Task: estimate the r2SCAN result for CaCu2MgN2 (calcium copper magnesium nitride) in #115.
Answer: E_f -0.53 eV per atom

Q: What does r2SCAN give for LiSc2Rh5B2 in P4/mmm?
A: The ρ_calc is 7.75 g/cm3, the cohesion energy is 5.63 eV per atom and the DOS(E_F) is 0.148 per eV per atom.